DFT results

Q: What does PBEsol give for Si: silicon with 2 B added and 1 Si removed, structure 145a96?
A: The total energy change from the initial state is 0.26 eV.